Calculated properties

Within r2SCAN+rVV10, Ba₃Bi₇Pd₂ [Cmmm] is found to have a bulk modulus B_0 of 49 GPa.

As₂₄Co₂₃IrRh₂₄ [Pm] was studied in DFT (r2SCAN), where its bulk modulus B_0 equals 199 GPa.

BaMgTe2 [Pnma] was studied in DFT (r2SCAN), where its bulk modulus B_0 equals 27 GPa.

Within DFT (r2SCAN), GaHf [Pnma] is found to have a bulk modulus B_0 of 134 GPa.

Within DFT (r2SCAN), Ca₃O₁₂PbTi₄ [Pm] is found to have a bulk modulus B_0 of 150 GPa.

Mo5B6 [Cmmm] was studied in DFT (PBEsol), where its bulk modulus B_0 equals 329 GPa.

Within DFT (r2SCAN), Ba8Sr7ZrO4(O2)14 [P1] is found to have a bulk modulus B_0 of 73 GPa.

Within r2SCAN+rVV10, In₅Se₈ [F4̄3m] is found to have a bulk modulus B_0 of 46 GPa.